## monoclinic LuAu$_2$CrS$_4$ (C2/c)
r2SCAN results
mean atomic volume: 22.1 A^3/atom

## Re4Mn (R-3m)
r2SCAN results
mean atomic volume: 14.6 A^3/atom

## BiHfCl7 (Pmc21), (210) surface
r2SCAN+rVV10 results
specific surface energy: 0.12 J m⁻²

## NbFeC2 (R-3m)
r2SCAN results
max. atomic moment: 1.19 μB
magnetization: 0.00 T
magnitude of the spin polarisation of the Fermi-level density of states: 0.00 %
FM stabilisation energy against the most favourable competing order: -23 meV per magnetic atom

## InRhTiO5 (P-1)
r2SCAN+U results
magnetic moment: 0.00 Bohr magnetons per atom

## MgSiO3 (Pmma)
r2SCAN results
volumetric mass density: 3.01 g/cc
energy relative to competing phases: 107 meV per atom
cohesion energy: 5.94 eV/atom
measured: MgSiO3 (orthorhombic): density = 3.198 g/cm³ (single crystal, 298 K, X-ray density)

## monoclinic Sn$_2$TaO$_6$ (C2/c)
r2SCAN+rVV10 results
volumetric mass density: 7.63 g/cc
energy relative to competing phases: 3 meV per atom
cohesion energy: 5.97 eV/atom

## full-Heusler Co$_2$ZrSi
r2SCAN results
max. atomic moment: 1.20 μB
magnetization: 0.44 T
magnitude of the spin polarisation of the Fermi-level density of states: 100 %
FM stabilisation energy against the most favourable competing order: 145 meV per magnetic atom

## rhombohedral LiSr$_3$OsO$_6$ (R$\bar{3}$c)
r2SCANh results
computed minimum direct band gap: 2.51 eV
volumetric mass density: 6.19 g/cc

## monoclinic BaY$_2$WTe$_6$ (P2$_1$/m)
r2SCAN+rVV10 results
formation enthalpy: -1.24 eV/atom

## Nb7S9 (R3)
r2SCAN+rVV10 results
remark: the magnetic order is undecided
max. atomic moment: 1.02 μB
magnetization: 0.00 T
magnitude of the spin polarisation of the Fermi-level density of states: 0.00 %
FM stabilisation energy against the most favourable competing order: -1 meV per magnetic atom

## monoclinic RhIrS$_3$ (P2$_1$/c)
r2SCAN+rVV10 results
volumetric mass density: 8.30 g/cc
cohesion energy: 5.12 eV/atom

## Hf4Mn2In5 (P2/m)
r2SCAN results
incompressibility: 92 GPa

## triclinic ScTeI$_7$ (P$\bar{1}$)
r2SCAN+rVV10 results
volumetric mass density: 4.91 g/cc
energy relative to competing phases: 2 meV per atom
cohesion energy: 2.59 eV/atom

## monoclinic ordered In$_{0.5}$Al$_{0.5}$Bi (P2/m)
r2SCAN+rVV10 results
mean atomic volume: 33.5 A^3/atom

## tetragonal AlHfBO$_5$ (P4/nmm)
r2SCAN results
formation enthalpy: -3.03 eV/atom